Simulation summary

crystal, symmetry, system, method, remark, result, observed
SnGe, P63mc, "(10-10) surface, 3.7 Å film, hydrogen-capped", PET-OMAD-S (machine-learned potential), -, surface energy relative to the bulk and H2 molecules 0.342 J/m², -
Sn2Ge2Se2STe, Pm, -, GW (G0W0 from PBE), -, calculated band gap 0.71 eV, -
ordered Mg₀.₄Cd₀.₂Zn₀.₄O, R3m, "neutral Cd-on-Zn antisite (site 1 of 2), relative to the pure elements, supercell of 30 atoms", SevenNet-0 (machine-learned potential), -, defect formation energy 0.99 eV, -
(112̄0) ordered Ga₀.₄Al₀.₆P₀.₄As₀.₆ surface, R3m, 5.9 Å thin film, PBE, -, electron affinity 5.11 eV, -
rhombohedral BiI₃, R3̄, "2D sheet, layer count 2", LDA, -, hole mass (harmonic mean over directions) 2.000 m_e, -
In, Im-3m, "(110) surface, 8.1 Å film", LDA (VWN), doubtful: it includes the strain energy of another functional's geometry, surface energy 0.47 J/m², In (I4/mmm): mean surface energy = 0.63 J/m² (generally measured just below the melting point)
MnPSe₃, R3̄, "2D sheet, thickness 1 layer", rev-vdW-DF2, not the ground state, mean distance to the nearest neighbour 2.322 Å; height between the outermost atoms 3.367 Å; lattice constant a 6.302 Å, -
Sc2Sb2Se2STe3, -, sheet, PBEsol, -, energy of mixing from Sc2Sb2Se3Te3 and Sc2Sb2S3Te3 as such sheets -3.296 meV/atom, -